- HfCuGa (Immm): r2SCAN V/N 16.0 Å³ per atom